Simulation summary

MACE-MPA-0 (machine-learned potential) gives HfZr2SiO8 in I-42m (at 10 GPa) a volume of 10.6 Å³ per atom. SCAN predicts that GaAl4N5 in Immm has a theoretical electronic band gap of 3.70 eV. rVV10 gives CuSiO3 in Pmma (remark: not the ground state) a largest single-site spin moment (m_max) of 0.665 μ_B. HSE gives the Sr-Ni-Cu compound Sr₂NiCu in Amm2, orthorhombic an electronic DOS in a window of about ±0.2 eV centered on the Fermi energy of 0.476 states/eV per atom and a Fermi-surface average of vF of 4.964 10⁵ m/s.